DFT results

According to PBEsol, PbCdTe2 [R-3m, #166] ((11-20) plane strained biaxially by -0.5%) has a unit-cell parameter c of 21.32 angstrom, a crystal density of 8.036 g/cc, an average distance from each atom to its closest neighbor of 3.040 angstrom, a minimum distance from Te to its nearest neighbors of 2.991 angstrom, a longest Te–X distance (X = first-shell neighbor) of 3.196 angstrom and a strain component in the direction normal to (11-20) of 0.500 %.
According to r²SCAN, SrMn2BiO6 [I4mm, #107] (-3.6% uniaxial strain parallel to [100]) has a unit-cell parameter c of 7.890 angstrom, a crystal density of 7.316 g/cc, an average distance from each atom to its closest neighbor of 2.016 angstrom, a minimum distance from Sr to its nearest neighbors of 2.633 angstrom, a longest Sr–X distance (X = first-shell neighbor) of 2.822 angstrom and a mean lateral strain ε_lat of 0.990 %.